Computed values

Calculations on Co$_{2}$PdTa$_{4}$Se$_{12}$ (space group No. 12) with r2SCAN+rVV10 yield a formation energy from the elements of -0.77 eV per atom.
With DFT (r2SCAN), we obtain for the (110) surface of Pd2MnSn (space group Fm-3m) (remark: on (110), next to Mn and Pd) a r²SCAN co-adsorption energy of adjacent H$_{2}$S fragments of -1.47 eV.
With DFT (r2SCAN), we obtain for Li3InV2O8 (space group R3) a modulus of rigidity (G) of 26 GPa and an E-modulus of 69 GPa.
With hybrid DFT (HSE06), we obtain for Ca3Sc2Si3O12 (space group Ia-3d) a magnetic moment per atom of 0.00 Bohr magnetons per atom.
Calculations on the (213) surface of Nb2CoOsSn2 (space group I-42d) (no spin) with DFT (PBEsol) yield a surface energy γ of 2.07 J/m².
With r2SCAN+rVV10, we obtain for CsGaSe$_{2}$-mC64 (space group No. 15) a magnetic moment per atom of 0.00 Bohr magnetons per atom.
Calculations on V$_{5}$S$_{9}$ (space group No. 62) with DFT (r2SCAN) yield a ρ of 3.48 g cm⁻³, an energy relative to competing phases of 36 meV/atom, a cohesive energy (E$_{coh}$) of 4.65 eV per atom and a DOS(E$_{F}$) of 0.28 per eV per atom.
Calculations on Mg$_{3}$Pt$_{3}$Au$_{2}$B (1 2 1) (space group No. 26) with DFT (r2SCAN) yield a surface energy γ of 1.16 J/m².
Calculations on Mg$_{3}$Zn$_{12}$GeF$_{32}$ (space group No. 5) with r2SCAN+rVV10 yield a ρ of 4.71 g cm⁻³, an energy relative to competing phases of 27 meV/atom and a cohesive energy (E$_{coh}$) of 3.99 eV per atom.
Calculations on boron oxide (B$_{2}$O$_{3}$) (space group No. 1) with DFT (r2SCAN) yield a bulk modulus K of 21 GPa. Experimentally, B2O3 (amorphous) has a bulk modulus of 12.83 GPa (adiabatic, from measured elastic constants, Brillouin scattering).
Calculations on a neutral Te vacancy in NaSr3GaSbAsTe2 (space group P21/c) with r2SCAN+rVV10 yield a total magnetic moment difference (cell with one vacancy minus perfect cell) of 0.00 μ_B.
With hybrid DFT (HSE06), we obtain for MgZnSnIrSbO$_{8}$ (space group No. 4) a theoretical minimum direct band gap of 2.04 eV, a ρ of 7.07 g cm⁻³ and an energy relative to competing phases of 61 meV/atom.